First-principles data

Q: What does HSEsol give for a (001)-oriented Co4GaSe8 surface (F-43m, no. 216) (10.0 Å film)?
A: The workfunction is 5.8 eV.

Task: estimate the r2SCAN meta-GGA result for the (110) surface of Fe4Ir (I4/m) (4.6 Å film).
Answer: workfunction 3.9 eV

Q: What does HSE06 hybrid DFT give for the (0001) surface of MgCu2Zn4 (R-3m) (12.4 Å film)?
A: The workfunction is 3.8 eV.

Task: estimate the r2SCAN meta-GGA result for the (101) surface of CrIr (P4/mmm) (6.4 Å film) (remark: doubtful).
Answer: workfunction 4.7 eV

Task: estimate the optB86b-vdW result for a thin film exposing the (100) face of IrO2 (about 9 Å thick, with S for the outermost O).
Answer: workfunction 5.5 eV

Q: What does r2SCAN meta-GGA give for a (100)-oriented NbPd4 surface (I4/m, no. 87) (6.2 Å film)?
A: The workfunction is 4.4 eV.

Task: estimate the r2SCAN meta-GGA result for a (100)-oriented V7Si surface (I4/mmm, no. 139) (10.5 Å film).
Answer: workfunction 4.6 eV

Q: What does DFT (PBEsol) give for a (10-10)-oriented Ti3TaIn2 surface (P-3m1, no. 164) (12.1 Å film)?
A: The workfunction is 4.0 eV.

Q: What does r2SCAN+SOC give for a (101)-oriented Nb4GaGe surface (P4/mcc, no. 124) (4.0 Å film)?
A: The workfunction is 4.3 eV.

Q: What does r2SCAN meta-GGA give for a (010)-oriented AuAg4In surface (Cmmm, no. 65) (12.5 Å film) (remark: doubtful)?
A: The workfunction is 4.2 eV.

Q: What does DFT (PBEsol) give for a (110)-oriented MgRuCoSi surface (F-43m, no. 216) (8.2 Å film)?
A: The workfunction is 4.2 eV.

Task: estimate the DFT (PBEsol) result for a (101)-oriented Sc3CuAl2 surface (P4/mmm, no. 123) (9.2 Å film).
Answer: workfunction 3.7 eV

Task: estimate the HSE06 hybrid DFT result for a (110)-oriented ZrPtPdIn surface (F-43m, no. 216) (4.6 Å film).
Answer: workfunction 4.0 eV

Q: What does DFT-LDA give for a (100)-oriented MgSnP surface (P4/nmm, no. 129) (13.1 Å film)?
A: The workfunction is 4.3 eV.

Q: What does optB88-vdW give for a (100) film of HfZrZn4 (about 8 Å thick ({11-20} on the underlying hexagonal axes), with Cd for the outermost Zn)?
A: The workfunction is 4.5 eV.

Q: What does MS1 give for a thin film exposing the (10-10) face of Ti4Nb3Pt2 (about 8 Å thick (on the ordered crystal's own axes), with Au for the outermost Pt)?
A: The workfunction is 3.9 eV.

Task: estimate the DFT (PBEsol) result for a thin film exposing the (001) face of Ni3GeSi2 (about 8 Å thick ({101} on the underlying tetragonal axes)).
Answer: workfunction 4.7 eV

Task: estimate the vdW-DF result for a (311)-oriented Cu3Au-type MnNi3 surface (6.3 Å film).
Answer: workfunction 4.0 eV

Q: What does r2SCAN meta-GGA give for the (010) surface of Ca3Au9Sn2 (C2/m) (10.4 Å film)?
A: The workfunction is 4.5 eV.

Task: estimate the HSE06 hybrid DFT result for a (101)-oriented ordered NbW0.8Mo0.2 surface (P4/mmm, no. 123) (9.4 Å film).
Answer: workfunction 3.9 eV

Task: estimate the HSEsol+SOC result for a (110)-oriented CaLaPdAu surface (F-43m, no. 216) (5.1 Å film).
Answer: workfunction 2.7 eV

Q: What does HSE06 hybrid DFT give for a (001)-oriented YCo4Sn6 surface (I-42m, no. 121) (9.3 Å film)?
A: The workfunction is 4.7 eV.

Q: What does DFT-LDA give for the (110) surface of Ag9Cu (P4/m) (18.0 Å film)?
A: The workfunction is 4.3 eV.

Task: estimate the DFT (PBEsol) result for a (10-10)-oriented Mg2Ag3In surface (P-3m1, no. 164) (16.2 Å film).
Answer: workfunction 3.8 eV